Calculated properties

With r²SCAN+U, we obtain for Ni2(PO4)F [P-1] a crystal density of 4.09 g/cm3 and an energy relative to the most stable decomposition products of 96 meV atom⁻¹.
With DFT-r2SCAN, we obtain for Lu2Co3Ir [P63/mmc] (NSP calculation) a cell volume per atom of 14.7 Å³/atom.